* non-crystalline InGaZnO4, O atom (bonded to 2 In and 1 Ga; 3.06 Å from the defect) at an O vacancy holding two H (charge +2; as one H on metal and a hydroxyl; the missing O was bonded to 2 In, 1 Ga and 1 Zn; nearest metals In at 2.0 Å, Zn at 2.1 Å, Ga at 2.3 Å, In at 2.8 Å and Zn at 3.2 Å): LAK on r²SCAN geometries (remark: such values missed their lab check; a learned potential made the glass) quadrupole coupling C_Q of ¹⁷O 3.98 MHz